{"compound": "elemental silicon-I", "system": "carbon–fluorine complex (C_{Si}–F_{i}), charge +1, atom: F with 2 Si at 1.74 to 1.79 Å, part of the defect", "method": "HSE06 ΔSCF on r2SCAN geometries", "remark": "such values missed their lab check, which had only other elements; one k-point can split like atoms by about 0.3 eV", "ΔEB(F 1s) relative to F_i (q = +1) [eV]": 0.02}
{"compound": "OH-terminated amorphous HfO2 (6.7 OH nm⁻²)", "system": "Mg atom (bonded to 6 C, and to 2 O of the surface) of intact adsorbed MgCp2, surface coverage 0.84 nm⁻²", "method": "r2SCAN ΔSCF on r2SCAN+rVV10 geometries", "remark": "not checked against measurements; one small patch, and a learned potential made the glass; partly dissociated, with a bond stretched by over 18%", "core-level Mg 2p3/2 binding-energy shift (relative to Mg bonded to 10 C in gaseous MgCp2) [eV]": -2.02, "initial-state part of the Mg 2p3/2 shift (relative to Mg bonded to 10 C in gaseous MgCp2) [eV]": -1.12, "final-state (screening) part of the Mg 2p3/2 shift (relative to Mg bonded to 10 C in gaseous MgCp2) [eV]": -0.90}
{"compound": "[Ta(O2)(OH)4(H2O)]- (solvent: water)", "system": "pentagonal bipyramidal, singlet, ligand bound by 2 O; ligand, in any protonation state: peroxide", "method": "B3LYP-D4/C-PCM with 12 explicit outer waters", "average distance between Ta and the ligand's coordinating O [angstrom]": 2.005, "mean Ta–OH bond distance [angstrom]": 2.027, "mean Ta–O(water) bond distance [angstrom]": 2.252, "nHB donated to outer-shell waters": 5, "no. of H-bonds accepted from outer H₂O": 7}
{"compound": "quartz (silicon dioxide)", "space_group": "P3221", "system": "carbon–copper complex (C_{O}–Cu_{i}), charge +1, spin 1, about C1 symmetry, nucleus: O with 2 Si at 1.64 to 1.68 Å and 1 Cu at 2.05 Å, 2.6 Å from the atom with the most spin", "method": "DD-PBE0 on HSE06 geometries", "remark": "the ground state is unsure; the sign means little, as η is near 1", "¹⁷O nuclear quadrupole coupling e²Qq/h [MHz]": 4.28}
{"compound": "hydroxyl-covered monoclinic ZrO2(-111) with a bridging OH density of 4.5 × 10¹⁴ cm⁻²", "system": "surface Zr atom (bonded to 6 O, and to O of the adsorbate; 1.7 Å below the adsorbate-free surface's top heavy atom) beside reacted CF3COOH (split into C2F3O2 (on Zr) and H (on O)), surface coverage 0.75 nm⁻²", "method": "HSE06 ΔSCF on r2SCAN+rVV10 geometries", "remark": "its lab check passed, but had no case like this; other products may be lower; less sure for a transition metal in a compound", "zirconium 3d5/2 core-electron binding energy shift (ΔCEBE) from the same level in the substrate [eV]": 0.22}
{"compound": "β-Si3N4(0001) terminated with 6.0 NH2 and 6.0 NH groups per nm²", "system": "reaction N-H* + N-SiH2Cl* → (N)2SiH2* + HCl (later ligand exchange; following N-H* + SiH2Cl2 → N-SiH2Cl* + HCl; the grafted Si is bonded to one NH of the surface), A = 1.50 nm² per surface cell", "method": "rev-vdW-DF2//r2SCAN+rVV10", "remark": "not checked against measurements; may be largely strain; other bonds change too", "energy of reaction to the separated products [eV]": 1.82, "reaction energy ΔE before by-product desorption, products adsorbed [eV]": 0.85, "desorption energy of the gaseous product [eV]": 0.96}
{"compound": "bare RuAl (110) substrate", "system": "Cl atom (bonded to Si) of intact adsorbed SiHCl3, surface coverage 1.00 nm⁻²", "method": "r2SCAN ΔSCF on r2SCAN+rVV10 geometries", "remark": "not checked against measurements; at best metastable, as a reacted form is lower; the hole is probably overscreened in this small cell; a charge-transfer final state, so the main line may lie higher", "Cl 2p3/2 binding energy plus the adsorbate-free surface's work function minus the 2p3/2 binding energy of Cl bonded to Si in gaseous SiHCl3 [eV]": -1.04, "Cl 2p3/2 final-state shift (screening part only) vs. Si-bonded Cl in SiHCl3(g), after adding the adsorbate-free surface work function [eV]": -1.86}
{"compound": "AlN(0001) with 0.75 F per top-layer Al atom", "system": "surface N atom (bonded to 4 Al; 2.5 Å below the surface's top heavy atom; one of 5 alike)", "method": "PBEsol ΔSCF on r2SCAN+rVV10 geometries", "remark": "its lab check passed, but had no case like this; the slab has an unscreened polarization field; the slab's own field lowers the top's lines by roughly 0.55 eV against the substrate's", "nitrogen 1s core-electron binding energy shift (ΔCEBE) from the same level in the substrate [eV]": -0.42}
{"compound": "hexagonal gallium(III) nitride", "system": "oxygen–vacancy complex (O_{N}–V_{Ga}), charge -1, spin 1/2, about C1 symmetry, nucleus: N with 3 Ga at 1.92 to 1.93 Å, with the most spin", "method": "PBEsol on HSE06 geometries", "a_iso(¹⁴N) [MHz]": 22.9, "dipolar hyperfine coupling T of ¹⁴N (A∥ = A_iso + 2T) [MHz]": 27.4, "¹⁴N nuclear quadrupole coupling constant [MHz]": 2.08, "net unpaired spin inside the atomic Voronoi polyhedron [electrons]": 0.605}
{"compound": "4H-SiC", "space_group": "P63mc", "system": "interstitial Si, 4H polytype, charge 0, on the Si site with 4 C at 1.89 to 1.90 Å, atom: Si with 3 C at 1.78 to 1.97 Å and 4 Si at 2.15 to 2.40 Å, part of the defect", "method": "DFT-r2SCAN", "ground-state Bader charge of Si [e]": 1.47}
{"compound": "Al-terminated θ-CuAl2(001) surface with one Al atom at 2.3 Å depth replaced by Ni", "method": "rev-vdW-DF2", "vertical position of Ni above the clean surface's outermost atoms [angstrom]": -2.57, "deviation of the nickel atom from the regular lattice position [angstrom]": 0.37, "closest nickel–aluminum contact distance [angstrom]": 2.43, "closest nickel–copper contact distance [angstrom]": 2.58, "net Bader charge of Ni [e]": -0.89, "maximum displacement of the host atoms [angstrom]": 0.45}
{"compound": "amorphous InGaZnO4 generated with a cooling rate of 270 K/ps", "system": "In atom (bonded to 5 O at 2.06 to 2.25 Å), pristine, quenched model 5", "method": "r2SCAN with semicore states", "remark": "such values missed their lab check, which had only other elements; a learned potential made the glass", "quadrupole coupling constant C_Q of ¹¹⁵In [MHz]": 225}
{"compound": "Sn substituting for one Si atom at a depth of 4.9 Å in Ni/Si-terminated NiSi(111)", "system": "axis convention b < a < c", "method": "r2SCAN+rVV10 on rescaled rev-vdW-DF2 geometries", "remark": "the same calculation in rev-vdW-DF2 missed its lab check on pure metals", "E_f(Sn_Si) with μ_Sn from solid α-Sn and μ_Si from solid Si [eV]": 1.30}
{"compound": "2Si+1Al-backed N dangling-bond trap near Si3N4 on polar-face Al0.25Ga0.75N", "system": "1.2 Å into the amorphous Si3N4 from interface 1, the metal face, (0001), of Al0.25Ga0.75N against Si3N4, total charge 0, reaction: N-H + H′2 → N-H′ + HH′", "method": "RPBE", "remark": "one path at one site in one model; an end point may not be fully relaxed; more than one step, with one saddle converged; the path dips below its end; not checked against measurements", "reverse reaction barrier [eV]": 1.25}
{"compound": "surface reaction SiI2OC(CH3)(CHC(CH3)(O))(ads) → SiIOC(CH3)(CHC(CH3)(O))(ads) + I(ads) on CsCl-type RuSi(110) with Ru/Si termination", "method": "RPBE//rev-vdW-DF2", "activation energy from the adsorbed reactant [eV]": 0.37}
{"compound": "HCHO adsorbed on Si-terminated ZrSi2(021) (axes c < a < b)", "method": "optB88-vdW//rev-vdW-DF2", "remark": "the same calculation in rev-vdW-DF2 missed its lab check on binding energies", "adsorption free energy in the harmonic approximation at 200 °C and 10 Pa [eV]": -0.62, "adsorption free energy in the harmonic approximation at 300 °C and 10 Pa [eV]": -0.36, "adsorption free energy in the harmonic approximation at 400 °C and 10 Pa [eV]": -0.11}
{"compound": "surface reaction (CH3)2NNH2(ads) → CH3N(CH2)NH2(ads) + H(ads) on Ru(0001) precovered with 1.9 ethylcyclopentadienyl groups per nm²", "system": "in-plane cell area 1.59 nm²", "method": "harmonic transition-state theory on optB88-vdW//rev-vdW-DF2", "remark": "the same calculation in rev-vdW-DF2 missed its lab check on clean surfaces' barriers; may be too fast, as any rise to the separated fragments isn't counted", "log10 of the forward rate constant in s⁻¹ at 200 °C": 5.0, "log10 of the forward rate constant in s⁻¹ at 300 °C": 6.3, "log10 of the forward rate constant in s⁻¹ at 400 °C": 7.2}
{"compound": "clean (100) surface of TiC", "system": "MoF6 adsorbed, A = 1.21 nm² per cell", "method": "r2SCAN+rVV10", "Δμ per cell on adsorption (positive for positive end outward) [e Å]": -0.93, "ΔΦ_ads [eV]": 1.42, "ZPE correction to the adsorption energy [eV]": 0.04, "ΔS_ads^harm at 250 °C, 1 bar [J/(mol K)]": -198}
{"compound": "pseudomorphic Ti on Au(110)", "method": "r2SCAN+rVV10", "remark": "this method missed its lab check on wetting", "energy cost per film atom of growing monolayer 1 from strain-free bulk metal (negative when wetting is favoured) [eV]": -0.18, "differential formation energy per atom of monolayer 2 (reference: unstrained bulk metal) [eV]": 0.34, "differential formation energy per atom of monolayer 3 (reference: unstrained bulk metal) [eV]": -0.35, "areal energy cost of depositing the first monolayer from the bulk metal (negative if favorable) [J m-2]": -0.24, "Eb(1 ML) = (E_slab + N E_atom − EML/slab)/N [eV]": 5.05, "energy per atom for the first ML to go subsurface, under the outermost substrate layer [eV]": -0.68}
{"compound": "vanadium on W's site beside C on S's site in free-standing monolayer 2H-WS2", "method": "r2SCAN+rVV10", "remark": "such values missed their lab check", "(1−/2−) thermodynamic transition level above the valence band edge [eV]": 2.42, "(1−/2−) thermodynamic transition level below the conduction band edge [eV]": -0.45, "position of the -1/-2 defect transition level relative to E_vac [eV]": -3.53}
{"compound": "gaseous Zr(OH)2", "system": "name: dihydroxozirconium", "method": "ωB97M-V without VV10//ωB97X-D3(BJ)", "remark": "not checked against measurements; a ground state's spin is unsure", "mean static electronic polarizability volume α′ [Å3]": 13.6}
{"compound": "sapphire (aluminium oxide)", "system": "palladium at the aluminum position, charge -3, atom: O with 3 Al at 1.76 to 1.82 Å and 1 Pd at 2.10 Å, 2.1 Å from the defect", "method": "PBEsol ΔSCF on r2SCAN geometries", "remark": "such values missed their lab check", "ΔEB(O 1s) relative to the perfect crystal [eV]": -2.02}
{"compound": "gaseous Mn(allyl)2⁻", "system": "quintet, anion of: bis(allyl)manganese", "method": "r2SCAN-D4//ωB97X-D3(BJ)", "remark": "the triplet is spin-contaminated, so the true gap may differ much; a ground state's spin is unsure", "relative electronic energy of the triplet (quintet = 0) [eV]": -0.24}
{"compound": "an isolated pair of neutral S and W atoms", "system": "lowest electronic state found, head-on collision, by centre-of-mass energy", "method": "scalar-relativistic MP2", "remark": "not checked against measurements; lacks spin-orbit coupling, which matters here", "closest-approach distance at 3 eV [angstrom]": 1.577, "closest-approach distance at 10 eV [angstrom]": 1.465, "closest-approach distance at 30 eV [angstrom]": 1.295, "closest-approach distance at 100 eV [angstrom]": 1.043, "closest-approach distance at 300 eV [angstrom]": 0.814}
{"compound": "N2(a) → 2 N(a) over Mo(110) predosed with O to 10.7 atoms/nm²", "system": "in-plane cell area 1.12 nm²", "method": "RPBE//rev-vdW-DF2", "remark": "the layer has a lower arrangement that the search missed; the barrier may be far too high, as the path may not begin at the reactant's lowest pose; the layer rearranges into a higher form than its reference, and a lower one may exist", "activation energy from the adsorbed reactant [eV]": 1.85, "transition-state energy referenced to the vapour-phase reactant [eV]": 1.60, "change in apparent activation energy relative to the clean surface, both measured from the gas phase [eV]": 1.79}
{"compound": "amorphous ternary oxide containing gallium and zinc in a mole ratio of 1 to 2", "system": "Ga atom (with a share of the trapped electrons; neighbours O at 1.82, 1.96 and 1.97 Å; nearest metal Ga at 2.42 Å; 1.64 Å from the defect) at an O vacancy (charge 0; the missing O was bonded to 2 Ga and 2 Zn; nearest metals Ga at 1.6 Å, Ga at 1.7 Å, Zn at 2.6 Å, Zn at 2.8 Å and Zn at 3.3 Å)", "method": "LAK ΔSCF on r2SCAN geometries", "remark": "not checked against measurements; a learned potential made the glass; includes a lasting rearrangement of the glass", "gallium 2p core-level binding energy minus its mean value in the film without defects [eV]": -0.16}
{"compound": "porous organosilicate glass (SiCOH) with two methyl groups to three Si (modelled as Si27C18O45H54)", "system": "reaction Si-O + HCl → Si-Cl + H-O of one molecule with one Si-O bond, at one 1.63 Å bond picked for a low product, with the attacked Si bonded to 3 O and 1 C, and the leaving O to 2 Si at an angle of 151° to the bond", "method": "PBE0-D3(BJ) on r2SCAN+rVV10 geometries", "remark": "the glass is a bond-switching model", "calculated band gap at Γ of the host cell before the molecule is added [eV]": 7.77, "calculated Γ-point band gap of the supercell in the pre-reaction complex [eV]": 7.81, "calculated gamma-point energy gap of the simulation cell at the TS geometry [eV]": 6.98, "calculated product-state energy gap of the cell at the Gamma point [eV]": 7.76}
{"compound": "Ge-substituted wurtzite AlN (cation-site fraction 12.5%) with compensating cation vacancies (cation-site fraction 4.17%)", "system": "zero stress, one Al40Ge6N48 special quasirandom structure (SQS)", "method": "DFT (LDA)", "c-axis longitudinal speed of sound under open-circuit conditions [km s⁻¹]": 10.03}
{"compound": "TiO2 (anatase, 8 f.u. cell, 3 Sn in place of Ti)", "system": "one SQS realization, zero-stress geometry, s.g. P2", "method": "r2SCAN+rVV10", "remark": "not checked against measurements", "normalised weight w_O at the valence band edge": 0.96, "Ti character of the CBM": 0.98}
{"compound": "dissociation of adsorbed CH3C(N)CHO into adsorbed CH3C(CH)N and O on Cu(111)", "method": "rev-vdW-DF2", "C-O bond length in the transition state (breaking bond) [angstrom]": 2.03, "TS imaginary mode frequency with a frozen slab (absolute value) [1/cm]": 355, "Q_ads^TS (Bader, net) [e]": -1.49, "E_ZPE(TS) − E_ZPE(IS) [eV]": -0.08}
{"compound": "reaction RuF(OH)(g) + e⁻ → RuF(g) + OH⁺(g) + 2e⁻", "method": "PBE0-D3(BJ)//ωB97X-D3(BJ)", "remark": "not checked against measurements", "thermochemical threshold at 0 K [eV]": 17.03}
{"compound": "dissociative electron ionisation of an isolated AsOBr molecule into AsO⁺, atomic bromine and 2 outgoing electrons", "method": "PBE0-D3(BJ)//ωB97X-D3(BJ)", "remark": "not checked against measurements", "thermochemical threshold at 0 K [eV]": 11.43}